## rhombohedral Al$_3$InAs$_2$Sb$_2$ [R3m], (11$\bar{2}$0) surface plane, 4.3 Å slab
PBEsol results
electron affinity (EA): 3.77 eV

## orthorhombic ordered Rb$_{0.5}$K$_{0.5}$Au [Amm2]
PBEsol results
ΔE$_f$: -0.16 eV/atom

## tetragonal barium cerium zinc sulfide BaCe$_2$ZnS$_5$ [I4/mcm], neutral v$_{Ba}$ defect, 36-atom simulation cell, with respect to the elemental phases
r2SCAN results
formation energy E$_f$: 5.18 eV

## triclinic Al$_2$GaN$_2$As [P1], neutral v$_{Al}$ defect (next to 1 N), 24-atom simulation cell, with respect to the elemental phases
r2SCAN results
formation energy E$_f$: 2.30 eV

## rock-salt InP [Fm-3m]
r2SCAN results
lattice parameter a: 5.493 Å

## triclinic indium gallium tin oxide In$_2$Ga$_2$SnO$_8$ [P$\bar{1}$]
DD-RSH-CAM results
theoretical maximum bandgap in the neighbourhood of the Fermi energy: 4.615 eV
theoretical HOMO-LUMO gap: 4.615 eV

## EuAu2Ge2 [I4/mmm]
r2SCAN results
density of states within about 0.2 eV of the Fermi energy: 0.759 states/eV per atom
spin polarization near E$_F$: 62.80 %
maximum local spin moment: 6.461 Bohr magnetons

## BaZrO3 [R-3c], (11-20) surface, 11.8 Å film
HSE06 results
⟨d$_{NN}$⟩: 2.153 Å
film thickness measured between the outermost atomic centers: 10.97 Å
shortest interatomic distance: 1.912 Å

## monoclinic FeIr$_2$ intermetallic [C2/m], (100) surface plane, 9.3 Å slab
HSE12s results
remark: not the ground state; doubtful: it includes the strain energy of another functional's geometry
surface energy: 2.65 J/m²

## monoclinic indium manganese zirconium sulfide In$_2$MnZr$_2$S$_6$ [C2/m], (010) surface plane, 5.4 Å slab
PBEsol results
remark: not the ground state
maximum local spin moment: 2.617 Bohr magnetons

## MgCd2ZnO4 [Cmmm]
PBEsol results
atomic volume: 11.8 A^3/atom

## tetragonal hafnium telluride Hf$_5$Te$_4$ [I4/m], Sc$_{Hf}$ defect (13-fold site), sublattice concentration 1/15
r2SCAN+rVV10+SOC results
remark: doubtful: it includes the strain energy of another functional's geometry
energy of substitution: -0.63 eV